Simulation summary

crystal  space group  method  result
AlB3O6  P-1, No. 2  r2SCAN  computed VBM–CBM gap 6.03 eV
I6Li3Lu  C2, No. 5  r²SCAN+rVV10  crystallographic density Dx 4.92 g/cc; energy above the lowest-energy combination of other phases 2 meV atom⁻¹; cohesive energy 3.25 eV/atom